First-principles data

Cr segregant at the Ta-terminated Cu(111)/WC-type TaN(0001) coincidence interface, one solute atom per 0.66 nm², matched at 4:3 surface cells, rotated by 30°, TaN strained by -0.6% and -0.6% by RPBE (remark: the same calculation in r2SCAN missed its lab check; an idealized interface, with no sites tried inside the TaN; the conductor would break within itself first) -> Rice-Wang change in the work of separation per solute atom (negative if embrittling) (solute on the TaN fracture surface) -0.06 eV
Zr at the Σ13 (510)[001] STGB in bcc Mo, one solute atom per 0.76 nm² by RPBE (remark: only its sign in r2SCAN was checked against measurements) -> Rice-Wang change in the work of separation per solute atom (negative if embrittling) (solute at its most stable site on either fracture surface) 0.04 eV
Ti substituting for Ni at the Σ5 (310)[001] symmetric tilt grain boundary in fluorite NiSi2, one solute atom per 0.92 nm² by RPBE (remark: not checked against measurements; may depend strongly on the coverage; the fracture surfaces are metastable; the cut leaves faces that lie above the crystal's plain ones) -> Rice-Wang change in the work of separation per solute atom (negative if embrittling) (solute left where the cleavage finds it) 0.44 eV
Mn substituting for Si at the (101) twin boundary in C54 TiSi2, one solute atom per 0.80 nm², with a the shortest axis and c the longest by RPBE (remark: not checked against measurements) -> Rice-Wang change in the work of separation per solute atom (negative if embrittling) (solute left where the cleavage finds it) -0.47 eV